Simulation summary

When Si₂Cl₆ adsorbed on Co/Si-terminated CoSi(100) precovered with 1.9 ethylcyclopentadienyl groups per square nanometre (cell cross-section 1.56 nm^2) is calculated with RPBE//rev-vdW-DF2 (remark: the same calculation in rev-vdW-DF2 missed its lab check on clean surfaces; an adsorbed state may be short-lived; the clean surface's cell may differ in width), the change in adsorption energy from the clean surface (positive if weaker) is 0.52 eV.